{"formula": "Ca2AgZn3Al4", "sg": "P-4m2", "xc": "DFT-r2SCAN", "R at λ = 450 nm [%]": 55, "R at λ = 550 nm [%]": 56, "R at λ = 633 nm [%]": 53, "R at λ = 650 nm [%]": 54}